Computed values

With GGA-PBEsol, we obtain for Sc₂Al₃InN₆ (space group P1) (in the Ga₂Al₃InN₆ lattice) a mean NN distance of 1.900 Å and an average Sc-site bond length (4 nearest neighbors) of 2.037 Å.